MgZrTa<sub>2</sub>O<sub>8</sub> (#15) by PBEsol → formation energy per atom -3.07 eV/atom
Mg<sub>2</sub>Pd (#62) by PBE → formation energy per atom -0.52 eV/atom
ordered Mg<sub>0.5</sub>Hg<sub>0.5</sub> (#221) by r²SCAN → formation energy per atom -0.23 eV/atom; vs experiment: formation enthalpy = -56.3 kJ/mol for MgHg (298 K, Knudsen effusion mass spectrometry)
Hg<sub>3</sub>SiSe<sub>2</sub>F<sub>6</sub> (#164) by r2SCAN+D4 → formation energy per atom -2.07 eV/atom
NiGe3P4 (P-43m) by r²SCAN → formation energy per atom -0.16 eV/atom
BaAg<sub>2</sub>GaAs (#107) by r2SCAN+rVV10 → formation energy per atom -0.53 eV/atom
NaLi<sub>2</sub>Zn<sub>3</sub>P<sub>3</sub> (#44) by r2SCAN+rVV10 → formation energy per atom -0.53 eV/atom
PrInO<sub>3</sub> (#62) by r²SCAN → formation energy per atom -2.73 eV/atom